At the ωB97X-D3(BJ) level, the gas-phase formation of Si(OCH3)(OH)3 and CH3OH from Si(OCH3)2(OH)2 and H2O by protonolysis shows a Si–O interatomic distance for the bond that reacts in the first reactant of 1.63 Å, a Mayer's bond order for the reacting silicon-oxygen bond in the first-listed reactant of 1.20, a first reactant's Hirshfeld charge on silicon of 0.56 e, an internuclear distance of the reacting H–O bond in the second reactant of 0.96 Å and a MBO(H–O) for the reacting bond in the second reactant of 1.00.
According to harmonic transition-state theory on optB88-vdW//rev-vdW-DF2, the reaction TiCl* → Ti* + Cl* on Al-terminated Al3Ti(110) precovered with 10.7 C per nm² (1.4 nm² cell) (remark: the same calculation in rev-vdW-DF2 missed its lab check on clean surfaces' barriers; the surface itself rearranges; an adsorbed state may be short-lived; the layer has a lower arrangement that the search missed; may include a further rebuilding of the surface) has a log₁₀ of the forward rate constant kf (s⁻¹) at 200 °C of 9.7, a log₁₀ of the forward rate constant kf (s⁻¹) at 300 °C of 10.2 and a log₁₀ of the forward rate constant kf (s⁻¹) at 400 °C of 10.5.
At the LAK on r²SCAN geometries level, an O atom (bonded to 2 Ga and 1 Zn at 1.83 to 1.95 Å) in amorphous In-Ga-Zn-O (In:Ga:Zn = 1:2:1) (non-defective cell, melt-quench realization 5) (remark: such values missed their lab check; a learned potential made the glass) shows an oxygen-17 quadrupolar coupling C_Q of 4.42 MHz.
At the r²SCAN on HSE06 geometries level, Ag on Si's site in zinc-blende SiGe (F-43m) (an ordered alloy, charge +1, spin 1, about Cs symmetry, nucleus: Si with 4 Ge at 2.40 Å, 10.05 Å from the atom with the most spin, mean of 2 alike) shows a net spin within the atom's Voronoi cell of 0.017 electrons.
At the r²SCAN ΔSCF on r²SCAN+rVV10 geometries level, a Cl atom (bonded to 3 Y of the surface) of reacted HCl (split into Cl (on Y) and H (on O)) on bare bixbyite Y2O3(111) (coverage 0.52 per nm²) (remark: its lab check passed, but had no case like this; other products may be lower) shows a binding energy Eb of the chlorine 2p3/2 level with respect to the vacuum level of the surface without adsorbates (calibrated to one measured line) of 203.38 eV.
According to LAK on r²SCAN geometries, an In atom (bonded to 6 O; 2.60 Å from the defect) at interstitial H (charge -1; as a hydroxyl; nearest metals Ga at 2.3 Å, Ga at 2.6 Å, In at 2.6 Å, In at 2.9 Å and Ga at 3.1 Å) in amorphous InGaO_x (In/Ga = 1/1) (remark: such values missed their lab check, which had only other elements; a learned potential made the glass; metals trap two of the electrons, and in HSE06 such forms are almost never as stable as charge +1; includes a lasting rearrangement of the glass) has a ¹¹⁵In NQCC (C_Q) of 265 MHz.
At the optB88-vdW//rev-vdW-DF2 level, SiH3I adsorbed on the (010) surface of ScSi with mixed Sc/Si termination (lattice parameters c < a < b) (remark: the same calculation in rev-vdW-DF2 missed its lab check on binding energies; a pose with a barely broken bond is lower; some starts fell apart, so it may be short-lived) shows an adsorption Gibbs free energy ΔG_ads(T, p) at T = 200 °C and p = 10 Pa, harmonic approximation of -0.74 eV, an adsorption Gibbs free energy ΔG_ads(T, p) at T = 300 °C and p = 10 Pa, harmonic approximation of -0.49 eV and an adsorption Gibbs free energy ΔG_ads(T, p) at T = 400 °C and p = 10 Pa, harmonic approximation of -0.25 eV.
At the r²SCAN level, an O atom (neighbours Zn at 1.94 Å (which has 3 O), Zn at 2.01 Å (4 O), In at 2.11 Å (5 O), In at 2.19 Å (6 O); 2.62 Å from the defect) at an O vacancy with one H 2.7 Å away (charge 0; as H on metal; the missing O was bonded to 2 In and 1 Zn; the metals nearest to the vacant site are In at 1.7 Å, Zn at 2.1 Å, In at 2.2 Å, In at 3.1 Å and Zn at 3.7 Å) in amorphous InZnO_x (In/Zn = 1/1) (remark: not checked against measurements; a learned potential made the glass; this form is never the stable one in HSE06) shows a ¹⁷O isotropic hyperfine coupling constant of -29.7 MHz, a smallest-magnitude principal value of the ¹⁷O hyperfine tensor of -21.9 MHz, an intermediate-magnitude principal value of the ¹⁷O hyperfine tensor of -22.2 MHz and a principal ¹⁷O hyperfine coupling constant of largest magnitude of -44.8 MHz.
According to r²SCAN+rVV10, the band of the rock of CH3 bonded to Si (mixed with the rock of CH3 bonded to Si and W; the higher in wavenumber of 2 such; one mode per cell) at the reacting site after the step SiMe3(NMe2) → SiMe3* + NMe2* on W(110) with no preadsorbed species (1.1 nm² surface cell) (remark: such values missed their lab check in r2SCAN+rVV10; the product may have lower forms) has a wave number (harmonic) of 817 cm^-1 and a harmonic wavenumber with deuterium substituted for hydrogen of 657 cm^-1.
At the HSE06 level, the Sc-vacancy pair (Sc_Si–V_C) in 4H-SiC (energetically preferred configuration in each charge state) (remark: not checked against measurements) shows a Fermi level above EV at which the stable charge state changes between +1 and 0, for a hydrostatic volume change of -1.5% of 1.521 eV, a Fermi level above EV at which the stable charge state changes between +1 and 0, for a hydrostatic volume change of +1.5% of 1.528 eV, a (+1/0) charge transition level above the VBM at -2% biaxial strain in the (001) plane of 1.262 eV, a (+1/0) charge transition level above the VBM at +2% biaxial strain in the (001) plane of 1.604 eV, a thermodynamic transition level (+1/0) relative to the valence band maximum, uniaxial stress along [100] giving -1% strain, energetically preferred orientation of 1.388 eV and a thermodynamic transition level (+1/0) relative to the valence band maximum, uniaxial stress along [100] giving +1% strain, energetically preferred orientation of 1.507 eV.
At the RPBE//rev-vdW-DF2 level, the reaction Ir(Cp)* → Ir* + (Cp)* on Ir(100) (remark: DFT didn't follow the whole path) shows a reaction barrier measured from the adsorbed reactant of 2.08 eV.
According to r²SCAN+rVV10//rev-vdW-DF2, the reaction CH2CN* → CH2* + CN* on Ni/Si-terminated NiSi(111) (remark: not checked against measurements) has a reaction energy E_rxn, non-interacting separate adsorbates of 0.27 eV.
At the HSE06 level, a vacancy of Al next to interstitial H in θ-Al2O3 (C2/m) (charge -1, spin 1/2, on the Al site with 4 O at a mean 1.77 Å, about Cs symmetry, nucleus: Al with 4 O at 1.73 to 1.79 Å, 3.19 Å from the atom with the most spin) (remark: the isotropic part lacks core polarization) shows an a_iso(²⁷Al) of -0.43 MHz and a ²⁷Al anisotropic hyperfine constant b (A∥ = a + 2b) of 0.60 MHz.
According to DD-r²SCAN, the Au-N pair (Au_Si–N_Si) in c-Si (total magnetization (μB): 2 for q = 0, 1 for q = -1) (remark: the spin is unsure) has a total mass-weighted distortion ΔQ (0/-1) of 2.34 amu^½ Å and a largest atom displacement on changing charge state, 0/-1 of 0.12 Å.
According to r²SCAN+rVV10//rev-vdW-DF2, the reaction Ti(N(CH3)2)4* → Ti(N(CH3)2)3* + N(CH3)2* on Si-terminated C54-TiSi2(111) precovered with 8.8 Si per nm² (1.82 nm² cell) (remark: the same calculation in rev-vdW-DF2 missed its lab check on clean surfaces' barriers; the barrier may be far too high, as the path may not begin at the reactant's lowest pose; the search may have missed a lower arrangement of the layer) has a reaction barrier measured from the adsorbed reactant of 0.67 eV and an ETS − E(gas-phase reactant) of -1.22 eV.
At the r²SCAN+rVV10 level, the band of the bend of OH bonded to three La (the highest in wavenumber of 4 such; one mode per cell) at the reacting site before the step O-H* + O-HfCl3* → (O)2HfCl2* + HCl (earlier: HfCl4 binds at O-H and loses Cl as HCl) on hydroxylated h-La2O3(0001) (10.0 OH nm⁻²) (1.2 nm² surface cell) (remark: such values missed their lab check in r2SCAN+rVV10; one of several forms of this termination) shows a wave number (harmonic) of 686 cm^-1 and a harmonic wavenumber with deuterium substituted for hydrogen of 510 cm^-1.
According to r²SCAN+rVV10//rev-vdW-DF2, the decomposition of *RhH(PF3)4 to *RhH(PF3)3 and *PF3 on NH-modified Rh(111) (NH coverage 5.7 nm⁻²) (supercell area of 1.57 nm²) (remark: the same calculation in rev-vdW-DF2 missed its lab check on clean surfaces' barriers; any barrier to entering the layer is left out; the slab's lower magnetic state isn't used) has an ETS − E(gas-phase reactant) of -1.88 eV.
At the G0W0@ωB97X-D3(BJ)//ωB97X-D3(BJ) level, gaseous SiH2F(NsBu2) (name: (di-sec-butylamino)fluorosilane) shows a binding energy of occupied level 19, counted from the highest, with levels of like energy grouped of 17.8 eV, a binding energy of occupied level 20, counted from the highest, with levels of like energy grouped of 19.1 eV and a binding energy of occupied level 21, counted from the highest, with levels of like energy grouped of 19.7 eV.
At the rev-vdW-DF2 level, the reaction CCHCHO* + O* → CCHCO* + OH* on Pt(111) (remark: this method missed its lab check) shows an energy barrier measured from the isolated adsorbed reactants of 1.37 eV.
At the RPBE level, H2O2/Ni(111), clean surface (intact molecule, surface coverage 1.20 nm^-2) (remark: the same calculation in r2SCAN+rVV10 missed its lab check; at best metastable, as a reacted form is lower in r2SCAN+rVV10) shows an adsorption energy, negative when adsorption is favourable of -0.10 eV.
At the r²SCAN+rVV10 level, the reaction Br* + H* → HBr(g) (recombinative desorption) at the two atoms of one dimer (Ge-Br and Ge-H) on otherwise Cl-saturated Ge(001)(2×1) (2.56 nm² supercell) shows a zero-point energy difference between transition state and initial state of -0.06 eV and a ZPE(separated products) − ZPE(initial state) of -0.07 eV.
At the detailed balance with unit sticking on optB88-vdW//rev-vdW-DF2 level, Al(C2H5)2Cl on η2-CuAl(001), Al/Cu termination, axes chosen so that b < c < a (remark: the same calculation in rev-vdW-DF2 missed its lab check on binding energies) shows a log10(k_des/s⁻¹) at 200 °C of -1.2, a log10(k_des/s⁻¹) at 300 °C of 2.1 and a log10(k_des/s⁻¹) at 400 °C of 4.4.
According to r²SCAN on HSE06 geometries, substitutional Tc (Tc_C) in C (Fd-3m) (charge 0, spin 1/2, about D2d symmetry, nucleus: C with 3 C at 1.50 to 1.51 Å and 1 Tc at 1.83 Å, 1.83 Å from the atom with the most spin, mean of 4 alike) has a net spin within the atom's Voronoi cell of 0.011 electrons.
According to r²SCAN, antipolar orthorhombic (Pbca) ZrO2 with La on 6.25% of the cation sites and F on 3.12% of the anion sites (stress-free, one quasi-random Zr30La2O62F2 cell) (remark: not checked against measurements) has an energy relative to the polar orthorhombic Pca2_1 phase of -2.5 meV per formula unit.
At the PBEsol at r²SCAN's lattice level, La on Hf's site next to P on Si's site in HfSiO4 (I41/amd) (charge 0, C2v symmetry) shows an average distance between the defect P atom and 4 neighboring O atoms of 1.543 Å.
At the ωB97X-D3(BJ) level, the product complex of the gas-phase oxygen transfer Rh(acac)(cod) + N2O → RhO(acac)(cod) + N2 (singlet; acac: acetylacetonate, cod: 1,5-cyclooctadiene) (remark: spin-contaminated) shows an entropy minus the summed entropies of the isolated reactants, all at 1 bar and 298 K of -104.7 J/(mol K), a Hirshfeld partial charge summed over the first reactant's atoms of 0.33 e and a magnitude of the net spin population on the first reactant's atoms of 0.80.
According to r²SCAN+rVV10, an F atom (bonded to 2 Hf of the surface) of reacted F2 (split into 2 × F (on Hf)) on hydroxylated m-HfO2(-111) with 2.3 terminal OH, 2.3 bridging OH and 2.3 H2O per nm² (adsorbed at an areal density of 0.76/nm²) (remark: other products may be lower) has a shortest F(adsorbate)–Hf(surface) bond length of 2.09 Å, a longest adsorbate–surface F–Hf bond of 2.33 Å and a height above the topmost non-hydrogen atom of the adsorbate-free surface of -0.8 Å.
According to r²SCAN on HSE06 geometries, a vanadium atom occupying a Ti lattice site in anatase TiO2 (charge 0, spin 1/2, about Cs symmetry, nucleus: O with 2 Ti at 1.88 to 1.90 Å and 1 V at 2.08 Å, 2.08 Å from the atom with the most spin) has an eQV_zz/h at the ¹⁷O nucleus of 1.38 MHz and a net spin within the atom's Voronoi cell of 0.015 electrons.
According to PBEsol ΔSCF on r²SCAN+rVV10 geometries, a C atom (in C6H18HfN3; bonded to 3 H and N; one of 2 alike) of the adsorbed product of the step N-Hf(NEtMe)3* + NH3 → N-Hf(NH2)(NEtMe)2* + HNEtMe (earlier: Hf(NEtMe)4 binds at N-H and loses NEtMe as HNEtMe) on (0001) surface of β-Si3N4 with NH2 and NH coverages of 6.0 and 6.0 nm⁻² (adsorbed at an areal density of 0.67/nm²) (remark: not checked against measurements; the product may have lower forms) has a C 1s CLS referenced to C bonded to 3 H and N in free Hf(NMeEt)4, average of 4 like atoms of -1.56 eV.
According to RPBE//rev-vdW-DF2, Cu(P(CH3)3)Cp adsorbed on Al-terminated θ-CuAl2(001) precovered with 16.4 H per nm² (supercell area of 1.83 nm²) (remark: the same calculation in rev-vdW-DF2 missed its lab check on clean surfaces; may include a further rebuilding of the surface) has a formation energy (against Cu(P(CH3)3)Cp(g)) of 0.93 eV and an adsorption energy penalty vs. the clean surface (positive = weaker binding) of 1.40 eV.
At the r²SCAN+rVV10 level, one P atom on free-standing monolayer h-BN with a four-atom hole (one N and its three neighbours) whose 6 rim atoms are replaced by O (remark: the atom probably desorbs more easily than it passes; assumes that the spin changes freely) shows a zero-point energy correction to the permeation barrier from the adsorption site of 0.02 eV.
At the r²SCAN molecular dynamics level, a PKA on the F sublattice of AlF3 (α-AlF3, 2 Al neighbours, 176-atom supercell at 0 K, PKA ≈3° off a bond axis pointing towards that neighbour, 3° from the closest bond direction, 124° from c, impact parameter 0.1 Å with the Al atom 1.8 Å ahead, single trajectory at E_PKA = 56.3 eV) (remark: the pseudopotentials are a few % off in the closest collision) shows a primary knock-on atom (PKA) kinetic energy Ek at a simulation time of 30.42 fs of 2.07 eV, a primary knock-on atom (PKA) kinetic energy Ek at a simulation time of 45.33 fs of 0.93 eV, a primary knock-on atom (PKA) kinetic energy Ek at a simulation time of 68.13 fs of 0.24 eV, a primary knock-on atom (PKA) kinetic energy Ek at a simulation time of 102.16 fs of 1.23 eV, a primary knock-on atom (PKA) kinetic energy Ek at a simulation time of 151.21 fs of 0.09 eV and a primary knock-on atom (PKA) kinetic energy Ek at a simulation time of 227.48 fs of 0.15 eV.